DFT results

Cd5ZnSSe5 (Cm), Au substituting for Cd (site 1 of 5), 10% Au / DFT-LDA (remark: doubtful) / net spin magnetization integrated over the cell 0.015 μB / largest single-site spin moment (m_max) 0.003 μB
Ga3InSe3S (P3m1), Pb atom occupying an In lattice site, +2% biaxial strain in the (0001) plane (indexed on the ordered cell), 1 in 4 / revPBE+D3(BJ) (remark: doubtful: the moment doesn't fit the electron count, so bands are partly filled on this k-mesh) / net spin magnetization integrated over the cell 0.666 μB / largest single-site spin moment (m_max) 0.133 μB
GeSi15 (P3m1), P substituting for Si (site 1 of 15), 1 in 45 / rSCAN (remark: doubtful) / net spin magnetization integrated over the cell 0.225 μB / largest single-site spin moment (m_max) 0.014 μB
Bi2YO4Cl (P4/mmm), Sn atom occupying a Bi lattice site, sublattice concentration 1/8 / r2SCAN meta-GGA / net spin magnetization integrated over the cell 1 μB / largest single-site spin moment (m_max) 0.411 μB
ilmenite-type LiAsO3, neutral Li vacancy defect, 40-atom supercell / PBEsol+D3(BJ) / net spin magnetization integrated over the cell 1 μB / largest single-site spin moment (m_max) 0.055 μB
calcite-type FeBO3, neutral B on the Fe site, 40-atom supercell / r2SCAN meta-GGA / net spin magnetization integrated over the cell 5 μB / largest single-site spin moment (m_max) 3.927 μB
α-Si3N4, Ge atom occupying a N lattice site (site 4 of 4), sublattice concentration 1/16 / DFT (PBEsol) / net spin magnetization integrated over the cell 1 μB / largest single-site spin moment (m_max) 0.320 μB
wurtzite ZnO (P63mc), neutral Zn vacancy, 36-atom cell / PW91 / net spin magnetization integrated over the cell 1.932 μB / largest single-site spin moment (m_max) 0.285 μB
Ge3Si3N8 (C2), Sb substituting for Ge (site 1 of 2), 1 in 6 / rev-vdW-DF2 (remark: doubtful) / net spin magnetization integrated over the cell 0.110 μB / largest single-site spin moment (m_max) 0.021 μB
Mg5CaTe6 (Cm), Ga atom occupying a Mg lattice site (site 5 of 5), 10% Ga-doped / DFT (PBEsol) (remark: doubtful) / net spin magnetization integrated over the cell 0.335 μB / largest single-site spin moment (m_max) 0.076 μB
zinc-blende GeC (F-43m), neutral C vacancy defect, 32-atom supercell / HSE06 hybrid DFT (remark: doubtful) / net spin magnetization integrated over the cell 1.999 μB
beta-Ge3N4 (P63/m), C substituting for N (site 1 of 2), 1 in 16 / DFT (PBE) / net spin magnetization integrated over the cell 1 μB / largest single-site spin moment (m_max) 0.379 μB
WMo3SeTe7 (P3m1), As substituting for Te (site 5 of 7), 1 in 28 / rVV10 (remark: doubtful: the moment doesn't fit the electron count, so bands are partly filled on this k-mesh) / net spin magnetization integrated over the cell 0.624 μB / largest single-site spin moment (m_max) 0.080 μB
GeSi2N4 (Pm), Sb substituting for Ge (site 2 of 2), 1 in 4 / DFT-LDA / net spin magnetization integrated over the cell 1 μB / largest single-site spin moment (m_max) 0.183 μB
Nb2LiNaO6 (R3), neutral Li interstitial, 40-atom supercell / HSEsol (remark: doubtful) / net spin magnetization integrated over the cell 0.500 μB / largest single-site spin moment (m_max) 0.075 μB
MgZn2O3 (P21), neutral Zn vacancy (site 2 of 2), 24-atom cell / PBEsol+D3 / net spin magnetization integrated over the cell 2 μB / largest single-site spin moment (m_max) 0.259 μB